Calculated properties

## cubic MgPb3Se4 in Pm-3m
PBEsol results
remark: doubtful: the cell and its end members may not have kept one structure
E_mix (ref. PbSe and MgSe, both Fm-3m): 79.01 meV per atom